{"compound": "amorphous InGaZnO4 cooled from the melt at 3 K/ps", "system": "O atom (bonded to 1 In, 1 Ga and 2 Zn; 2.85 Å from the defect) at an O vacancy (charge 0; the missing O was bonded to 1 In, 1 Ga and 2 Zn; nearest metals Zn at 1.7 Å, Ga at 1.8 Å, Zn at 2.3 Å, In at 2.4 Å and Zn at 2.9 Å)", "method": "HSE06 on r2SCAN geometries", "remark": "such values missed their lab check; a learned potential made the glass", "quadrupole coupling C_Q of ¹⁷O [MHz]": -1.62}